Computed values

compound, space group, case, theory, orbital moment of the most magnetic element [μB], E_strained − E_unstrained [meV per atom], mean in-plane stress (negative in compression) [GPa]
cubic CrRh3, Pm-3m, "+2% biaxial strain parallel to (001), zero out-of-plane strain", PBEsol, -0.001, 19.08, 11.22